Calculated properties

Crystal & Case & Method & Remark & Result \\
\hline
amorphous HfO₂ surface bearing 6.7 OH groups per nm² & reaction O-[C3H7Cl2Si]* + HfCp(NMe2)3 → O-Hf(C5H5)(NMe2)2* + [C3H7Cl2Si]NMe2* (HfCp(NMe2)3 = (cyclopentadienyl)tris(dimethylamido)hafnium) at a full inhibitor layer of trichloro(propyl)silane (bound by Si(nPr)Cl3 + H* → SiC3H7Cl2* + HCl; 2.5 per nm²), less one molecule per cell,, 1.19 nm² cell & rev-vdW-DF2//r2SCAN+rVV10 & not checked against measurements; one patch of a glass that a learned potential made & transition-state energy relative to the separated reactants 1.26 eV; activation energy from the adsorbed state 2.23 eV \\
amorphous SiO2 with 4.1 OH per nm² & reaction O-H* + HfCp2Cl2 → O-Hf(C5H5)Cl2* + CpH (HfCp2Cl2 = dichlorobis(cyclopentadienyl)hafnium) at a full inhibitor layer of acetic acid (bound by AcOH + OH* → C2H3O2* + H2O; 3.4 per nm²), 1.45 nm² cell & ωB97M-V//r2SCAN+rVV10 & not checked against measurements; a spectator ligand has slipped on or left its metal; one patch of a glass that a learned potential made; the slab has a lower form & transition-state energy relative to the separated reactants 2.67 eV; activation energy from the adsorbed state 3.73 eV; increase in TS energy caused by the inhibitor, relative to the uninhibited surface, each at its best site 2.48 eV; ΔEr for forming the adsorbed products from the non-interacting reactants 1.39 eV \\
amorphous Si3N4 with 4.3 NH2 and 4.3 NH per nm² & reaction N-H* + HfCp2Cl2 → N-Hf(C5H5)2Cl* + HCl (HfCp2Cl2 = dichlorobis(cyclopentadienyl)hafnium), 1.16 nm² cell & optB88-vdW//r2SCAN+rVV10 & r2SCAN+rVV10 missed its lab check on barriers; its edge-sharing tetrahedra may be unusually reactive; one patch of a glass that a learned potential made; the slab has a lower form & transition-state energy relative to the separated reactants -0.13 eV \\
clean (110) surface of tungsten & reaction HfCp(NMe2)3 → C11H22HfN3* + H* (by C-H scission; HfCp(NMe2)3 = (cyclopentadienyl)tris(dimethylamido)hafnium) at a full inhibitor layer of trichloro(propyl)silane (bound by Si(nPr)Cl3 → SiC3H7* + 3 Cl*; 1.3 per nm²), 1.48 nm² cell & rev-vdW-DF2//r2SCAN+rVV10 & not checked against measurements; the inhibitors move aside, over an unknown barrier & transition-state energy relative to the separated reactants -0.24 eV; activation energy from the adsorbed state 0.58 eV; increase in TS energy caused by the inhibitor, relative to the uninhibited surface, each at its best site 2.43 eV; ΔEr for forming the adsorbed products from the non-interacting reactants -1.24 eV \\
clean (0001) surface of ruthenium & reaction Ru(dmpd)2 → C14H21Ru* + H* (by C-H scission; Ru(dmpd)2 = bis(2,4-dimethylpentadienyl)ruthenium) at a full inhibitor layer of (dimethylamino)trimethylsilane (bound by SiMe3(NMe2) → SiC5H14N* + ½ H2; 1.9 per nm²), 1.57 nm² cell & rev-vdW-DF2//r2SCAN+rVV10 & not checked against measurements; an unconfirmed saddle; the inhibitors move aside, over an unknown barrier & transition-state energy relative to the separated reactants 1.04 eV; activation energy from the adsorbed state 1.19 eV; increase in TS energy caused by the inhibitor, relative to the uninhibited surface, each at its best site 4.00 eV \\
bare TiN(100) & reaction [C4H12NSi]* + Zr(NMe2)4 → NMe2* + [C4H12NSi]Zr(NMe2)3* (Zr(NMe2)4 = tetrakis(dimethylamido)zirconium) at a full inhibitor layer of bis(dimethylamino)dimethylsilane (bound by SiMe2(NMe2)2 → SiC4H12N* + C2H6N*; 1.1 per nm²), 1.78 nm² cell & rev-vdW-DF2//r2SCAN+rVV10 & not checked against measurements; a higher saddle may lie on the way; from a constrained structure, not a true saddle & transition-state energy relative to the separated reactants 2.28 eV; activation energy from the adsorbed state 2.98 eV \\